Simulation summary

trigonal ordered MoS0.5Se1.5 [P3m1, #156] was studied in PBE+D3(BJ), where its density equals 6.686 g/cm³, its mean distance to the nearest neighbour equals 2.486 Å, its lattice constant a equals 3.244 Å, its lattice constant c equals 12.56 Å and its mean distance from the Mo site to its 6 nearest neighbours equals 2.496 Å.
rhombohedral AlInO3 [R-3, #148] was studied in PBEsol0, where its calculated smallest direct gap equals 5.184 eV.